Computed values

Mg2Cd2SSeTe2 in No. 25, +1% equibiaxial strain in (001), other strain components zero / DFT-PBEsol / hole mass (harmonic mean over directions) 0.291 m_e
Sn5Si7 in No. 156, +1.6% equibiaxial strain in (10-10), other strain components zero / DFT-HSE06 / computed smallest direct gap 0.305 eV
C11b MoSi2, +2.4% axial strain in the [001] direction / TPSS / density of states within about 0.2 eV of the Fermi level 0.103 states/eV per atom / energy relative to the unstrained cell 10.79 meV/atom / uniaxial stress, positive in tension 10.73 GPa
RhCo in P3m1, P3m1 order with 38% unlike pairs / PW91 / magnetic moment 1.01 μB/atom
GeSi3O8 in No. 12, (001) in-plane biaxial strain of -2.4% / DFT-PBEsol / energy relative to the unstrained cell 15.74 meV/atom / mean in-plane stress, positive in tension -12.74 GPa
HfGePbO6 in P2 / LAK (remark: doubtful: it includes the strain energy of another functional's geometry) / formation energy -1.98 eV/atom
BiInMn2O6 in No. 146 / PBE+U / computed gap between filled and empty bands at the mesh's k-points, which can be wider than the band gap (0 if under 0.1 eV) 0.52 eV
TaNb2MoCo8 in P-4m2 / DFT-PBE (remark: doubtful) / magnetic moment 0.40 μB/atom